First-principles data

Al2O3/Al0.25Ga0.75N(0001) interface, Ga atom (bonded to 1 F at 1.83 Å and 3 N at 1.92 to 1.93 Å; bonded to the added F; 1.1 Å into the Al0.25Ga0.75N from the interface at the Ga face (0001) of Al0.25Ga0.75N) at a Ga dangling bond (backed by three N) with added F (charge 0; 0.2 Å into the Al0.25Ga0.75N from the interface at the Ga face (0001) of Al0.25Ga0.75N) in a stack | PBEsol ΔSCF on HSE06 geometries (remark: atoms' shifts narrowly missed their lab check; one small model of the interface; the glass has partly ordered) | Ga 2p core-level shift (CLS) from the mean binding energy inside the Al0.25Ga0.75N in the absence of the defect 0.46 eV | initial-state contribution to the Ga 2p core-level shift relative to the mean line position inside defect-free Al0.25Ga0.75N 0.15 eV | core-hole relaxation part of the Ga 2p chemical shift with respect to the mean line inside the defect-free Al0.25Ga0.75N 0.31 eV
gaseous SnCl2(NHMe2), name: dichloro(dimethylamine)tin | binary-encounter-Bethe (BEB) theory on G0W0 levels//ωB97X-D3(BJ) (remark: not checked against measurements) | total electron ionization cross section at 10 eV 0.215 Å² | total electron ionization cross section at 12 eV 1.25 Å² | total electron ionization cross section at 15 eV 3.96 Å² | total electron ionization cross section at 20 eV 8.67 Å² | total electron ionization cross section at 30 eV 15.0 Å² | total electron ionization cross section at 50 eV 19.6 Å²
amorphous ternary oxide containing indium and zinc in a mole ratio of 1 to 5, O atom (bonded to 1 In and 3 Zn; 3.23 Å from the defect) at an O vacancy (charge 0; the missing O was bonded to 4 Zn; nearest metals Zn at 1.6 Å, Zn at 1.8 Å, Zn at 1.8 Å, Zn at 2.2 Å and Zn at 2.7 Å) | HSE06 on r²SCAN geometries (remark: such values missed their lab check; a learned potential made the glass; it may ionize in a larger cell; the sign means little, as η is near 1) | nuclear quadrupole coupling constant C_Q of ¹⁷O -2.68 MHz
bare Pt(111), Si atom (in C6H18N3Si; bonded to 3 N, and to Pt of the surface) of reacted SiH(NMe2)3 (split into C6H18N3Si (on Pt) and H (on Pt)), coverage 0.94 per nm² | r²SCAN+rVV10 (remark: other products may be lower) | distance from Si to its nearest bonded N neighbour 1.72 Å | maximum Si–N bond length 1.83 Å | Si(adsorbate)-Pt(surface) bond distance 2.28 Å | height z (z = 0 at the top heavy atom of the adsorbate-free surface) 2.2 Å
reaction Co(iPr-dad)2* → Co(CH3CH(CH3)NCHCNCH(CH3)CH3)(iPr-dad)* + H* on Si-terminated CoSi2(111) precovered with 0.7 iPr-dad per nm², 1.49 nm² cell, iPr-dad: 1,4-diisopropyl-1,4-diazabutadiene | harmonic transition-state theory on r²SCAN+rVV10//rev-vdW-DF2 (remark: the same calculation in rev-vdW-DF2 missed its lab check on clean surfaces' barriers; any barrier to entering the layer is left out; may be too fast, as any rise to the separated fragments isn't counted) | log10 of the reactive sticking coefficient at 300 °C, neglecting site blocking by the layer -6.6
amorphous ternary oxide containing indium and zinc in a mole ratio of 5 to 1, In atom (bonded to 5 O; 3.75 Å from the defect) at interstitial H (charge -1; as a hydroxyl; nearest metals In at 2.5 Å, In at 2.6 Å, In at 2.6 Å, In at 2.8 Å and In at 2.9 Å) | r2SCAN (remark: such values missed their lab check, which had only other elements; a learned potential made the glass; it may ionize in a larger cell; metals trap two of the electrons, and in HSE06 such forms are almost never as stable as charge +1) | ¹¹⁵In NQCC (C_Q) -234 MHz | quadrupolar asymmetry 0.84
beta-Ga2O3, Sn_Ga–N_O, charge +1, spin 1/2, on the Ga site with 6 O at a mean 2.00 Å and the O site with 3 Ga at a mean 1.87 Å, about Cs symmetry, nucleus: Ga with 3 O at 1.82 to 1.85 Å and 1 N at 1.89 Å, 1.89 Å from the atom with the most spin, mean of 2 alike | DD-PBE0 on HSE06 geometries | ⁶⁹Ga nuclear quadrupole coupling eQV_zz/h 15.6 MHz | net unpaired spin inside the atomic Voronoi polyhedron -0.002 electrons
I41/amd TiO2 (anatase) as a freestanding (101) slab 6 cation layers thick, 2×1 supercell, non-passivated, 1 Ta_Ti and 1 N_O in each 39 Å² cell, dopants placed in the second cation layer | PBEsol on r²SCAN+rVV10 geometries (remark: the same calculation in r2SCAN+rVV10 missed its lab check) | segregation energy from the film center, negative if favorable -0.122 eV per Ta
bare Re(0001), reaction Ti(NMe2)4 → Ti(NMe2)3* + NMe2* (dissociative adsorption), 1.05 nm² cell | r²SCAN+rVV10 | Bader charge on the reacting Re atom in the transition state -0.09 e | Bader charge on the reacting Ti atom in the transition state 1.85 e | Bader charge on the reacting N atom in the transition state -1.17 e
HfZrO4 in Pc, no. 7, Mn_Hf, polar orthorhombic phase, Hf and Zr in alternate (001) planes, charge -1, spin 2, about C1 symmetry, nucleus: Mn with 6 O at 1.93 to 2.44 Å, part of the defect and with the most spin | r²SCAN on HSE06 geometries (remark: not checked against measurements; the sign means little, as η is near 1) | ⁵⁵Mn NQCC (eQV_zz/h) -27.7 MHz
RuSi in Pm-3m, no. 221, cobalt diffusing by the vacancy mechanism, substitutional on the Ru site, paired with a Ru vacancy, chemical potentials limited by the elemental phases or spontaneous vacancy formation, competing compounds neglected | r2SCAN (remark: this method missed its lab check; an upper bound; diffusion in real samples may be far faster) | Q with thermal equilibrium vacancies (Ru-rich limit) 4.65 eV | Q with thermal equilibrium vacancies (Si-rich limit) 4.38 eV
A-type La2O3, Zn_La, charge +1, spin 1, about Cs symmetry, nucleus: O with 1 Zn at 2.00 Å and 3 La at 2.45 to 2.63 Å, 3.1 Å from the atom with the most spin | r²SCAN on HSE06 geometries (remark: a lower, rearranged state exists) | quadrupolar coupling constant χ of oxygen-17 -2.63 MHz | net unpaired spin inside the atomic Voronoi polyhedron 0.107 electrons